Simulation summary

According to DD-RSH-CAM, as a correction to r²SCAN+rVV10, a (110) slab of monazite-type lead chromate has a DD-RSH-CAM ionization potential of 8.40 eV and an electron affinity χ calculated with DD-RSH-CAM of 4.81 eV.